Computed values

Formula  Symmetry  Case  Theory  Remark  Directional harmonic mean hole mass ⟨1/mh*⟩⁻¹ [m0]
monoclinic CaGa4O7  C2/c  +0.5% [010] uniaxial strain  EV93  doubtful  1.982
trigonal La3YLu2O9  P3m1  -  r²SCAN  doubtful  3.884